Computed values

Formula & Space group & Functional & Result \\
\hline
Cr₆MgP₄ & P6̄m2 & r²SCAN & electrons per atom (filled shells, Cr 3d) 5.1; band centre from the Fermi level (filled shells, Cr 3d) -2.32 eV; electrons per atom (filled shells, P 3p) 4.0; band centre from the Fermi level (filled shells, P 3p) -4.41 eV \\
NbTe₅ & Cmcm & r2SCAN+rVV10 & electrons per atom (filled shells, Nb 4d) 4.3; band centre from the Fermi level (filled shells, Nb 4d) -2.92 eV; electrons per atom (filled shells, Te 5s) 1.9; band centre from the Fermi level (filled shells, Te 5s) -11.76 eV; electrons per atom (filled shells, Te 5p) 4.1; band centre from the Fermi level (filled shells, Te 5p) -3.50 eV \\
Sn₂AlBa₂F₁₁ & P3₂ & r²SCAN & electrons per atom (filled shells, Sn 5p) 0.9; band centre from the valence band top (filled shells, Sn 5p) -3.25 eV; electrons per atom (filled shells, F 2p) 5.7; band centre from the valence band top (filled shells, F 2p) -3.65 eV \\
Ga₄Ir₂RuLa & R3̄m & r²SCAN & electrons per atom (filled shells, La 5d) 2.1; band centre from the Fermi level (filled shells, La 5d) -2.14 eV; electrons per atom (filled shells, La 4f) 0.1; band centre from the Fermi level (filled shells, La 4f) -1.60 eV; electrons per atom (filled shells, Ru 4d) 7.5; band centre from the Fermi level (filled shells, Ru 4d) -2.26 eV \\
AlCuMn₂ & P4mm & r²SCAN & electrons per atom (filled shells, Mn 3d) 5.7; band centre from the Fermi level (filled shells, Mn 3d) -3.13 eV; electrons per atom (filled shells, Cu 3d) 9.7; band centre from the Fermi level (filled shells, Cu 3d) -3.74 eV; electrons per atom (filled shells, Al 3p) 2.7; band centre from the Fermi level (filled shells, Al 3p) -3.92 eV \\
MnCuTeSe & R3m & r2SCAN+rVV10 & electrons per atom (filled shells, Cu 3d) 9.7; band centre from the Fermi level (filled shells, Cu 3d) -2.53 eV; electrons per atom (filled shells, Mn 3d) 5.3; band centre from the Fermi level (filled shells, Mn 3d) -3.00 eV; electrons per atom (filled shells, Te 5s) 1.8; band centre from the Fermi level (filled shells, Te 5s) -11.19 eV \\
Ni₁₅FeGe₄ & P4/mmm & r²SCAN & electrons per atom (filled shells, Ge 4p) 3.1; band centre from the Fermi level (filled shells, Ge 4p) -4.99 eV \\
KYbC₂O₆ & C2/c & r²SCAN & electrons per atom (filled shells, K 3p) 6.0; band centre from the valence band top (filled shells, K 3p) -11.53 eV; electrons per atom (filled shells, Yb 5d) 1.2; band centre from the valence band top (filled shells, Yb 5d) -4.59 eV; electrons per atom (filled shells, Yb 4f) 13.1; band centre from the valence band top (filled shells, Yb 4f) -1.59 eV \\
half-Heusler GaLiSi & - & r²SCAN & electrons per atom (filled shells, Ga 4s) 1.1; band centre from the valence band top (filled shells, Ga 4s) -7.90 eV; electrons per atom (filled shells, Ga 4p) 2.5; band centre from the valence band top (filled shells, Ga 4p) -4.08 eV; electrons per atom (filled shells, Si 3p) 3.0; band centre from the valence band top (filled shells, Si 3p) -3.63 eV \\
AgAsS₂ & C2/c & r²SCAN & electrons per atom (filled shells, Ag 4d) 9.8; band centre from the valence band top (filled shells, Ag 4d) -3.10 eV; electrons per atom (filled shells, As 4s) 1.8; band centre from the valence band top (filled shells, As 4s) -10.36 eV; electrons per atom (filled shells, As 4p) 2.7; electrons per atom (filled shells, S 3p) 4.6 \\
MnLaSrO₄ & I4mm & r2SCAN+U & electrons per atom (filled shells, O 2p) 5.0; band centre from the Fermi level (filled shells, O 2p) -3.61 eV \\
ZnAgFe & P4/nmm & r²SCAN & electrons per atom (filled shells, Fe 3d) 6.8; band centre from the Fermi level (filled shells, Fe 3d) -2.57 eV; electrons per atom (filled shells, Ag 4d) 9.9; band centre from the Fermi level (filled shells, Ag 4d) -5.00 eV; electrons per atom (filled shells, Zn 3d) 10; band centre from the Fermi level (filled shells, Zn 3d) -7.55 eV \\
In2ThSnTe4 & P2/m & r2SCAN+rVV10 & electrons per atom (filled shells, In 5s) 1.9; band centre from the valence band top (filled shells, In 5s) -3.89 eV; electrons per atom (filled shells, In 5p) 1.1; electrons per atom (filled shells, Th 6d) 2.5; electrons per atom (filled shells, Th 5f) 0.6; band centre from the valence band top (filled shells, Th 5f) -2.15 eV \\
PbTh & I4₁/amd & r²SCAN & electrons per atom (filled shells, Th 6d) 2.8; band centre from the Fermi level (filled shells, Th 6d) -2.04 eV; electrons per atom (filled shells, Th 5f) 0.4; band centre from the Fermi level (filled shells, Th 5f) -1.20 eV; electrons per atom (filled shells, Pb 6s) 1.5; band centre from the Fermi level (filled shells, Pb 6s) -8.79 eV \\
C10H22O4SeSn2 & P-1 & r2SCAN+rVV10 & electrons per atom (filled shells, C 2p) 3.1; band centre from the valence band top (filled shells, C 2p) -4.30 eV; electrons per atom (filled shells, O 2p) 4.7; band centre from the valence band top (filled shells, O 2p) -3.80 eV; electrons per atom (filled shells, Se 4p) 3.9; band centre from the valence band top (filled shells, Se 4p) -1.78 eV \\
SnInSb & P3m1 & r2SCAN+rVV10 & electrons per atom (filled shells, In 5s) 1.4; band centre from the Fermi level (filled shells, In 5s) -4.87 eV; electrons per atom (filled shells, In 5p) 1.6; electrons per atom (filled shells, Sn 5s) 1.5; band centre from the Fermi level (filled shells, Sn 5s) -7.05 eV; electrons per atom (filled shells, Sn 5p) 2.4 \\
Ni₈GeSi₇ & P1̄ & r²SCAN & electrons per atom (filled shells, Si 3p) 2.9; band centre from the Fermi level (filled shells, Si 3p) -4.70 eV \\
Ga₂Rh₅As & Pbam & r²SCAN & electrons per atom (filled shells, Rh 4d) 8.3; band centre from the Fermi level (filled shells, Rh 4d) -2.69 eV; electrons per atom (filled shells, Ga 4s) 1.1; band centre from the Fermi level (filled shells, Ga 4s) -7.51 eV; electrons per atom (filled shells, Ga 4p) 2.0; band centre from the Fermi level (filled shells, Ga 4p) -4.09 eV \\
In₃Au₂Sr₃ & Cmcm & r²SCAN & electrons per atom (filled shells, Au 5d) 9.7; band centre from the Fermi level (filled shells, Au 5d) -4.70 eV; electrons per atom (filled shells, In 5s) 1.5; band centre from the Fermi level (filled shells, In 5s) -5.36 eV; electrons per atom (filled shells, In 5p) 2.7; band centre from the Fermi level (filled shells, In 5p) -1.87 eV \\
Sc2HfFe & Pnma & r²SCAN & electrons per atom (filled shells, Sc 3d) 1.8; band centre from the Fermi level (filled shells, Sc 3d) -1.44 eV; electrons per atom (filled shells, Hf 5d) 3.1; band centre from the Fermi level (filled shells, Hf 5d) -1.61 eV; electrons per atom (filled shells, Fe 3d) 7.0; band centre from the Fermi level (filled shells, Fe 3d) -1.89 eV \\
Pd₄Sr₃As₄ & Immm & r²SCAN & electrons per atom (filled shells, Pd 4d) 9.4; band centre from the Fermi level (filled shells, Pd 4d) -3.19 eV; electrons per atom (filled shells, As 4s) 1.7; band centre from the Fermi level (filled shells, As 4s) -11.35 eV; electrons per atom (filled shells, As 4p) 4.0; band centre from the Fermi level (filled shells, As 4p) -3.28 eV \\
HfSc & Pmmn & r²SCAN & electrons per atom (filled shells, Sc 3d) 1.8; band centre from the Fermi level (filled shells, Sc 3d) -0.96 eV; electrons per atom (filled shells, Hf 5d) 3.1; band centre from the Fermi level (filled shells, Hf 5d) -1.22 eV \\
PbCa₂SrSe₄ & P2/m & r2SCAN+rVV10 & electrons per atom (filled shells, Pb 6s) 2.0; band centre from the valence band top (filled shells, Pb 6s) -6.80 eV; electrons per atom (filled shells, Pb 6p) 1.6; electrons per atom (filled shells, Se 4p) 5.2; band centre from the valence band top (filled shells, Se 4p) -1.68 eV \\
MgH₂F₄ & Fddd & r²SCAN & electrons per atom (filled shells, H 1s) 0.3; band centre from the valence band top (filled shells, H 1s) -5.58 eV; electrons per atom (filled shells, F 2p) 5.7; band centre from the valence band top (filled shells, F 2p) -1.77 eV \\